DFT results

Within DFT-PBEsol, a neutral Hf-on-Ni antisite in HfTiNi2Ge4 in P4mm (32-atom cell) is found to have a N(E) within ~0.4 eV of E_F of 0.551 states/eV per atom.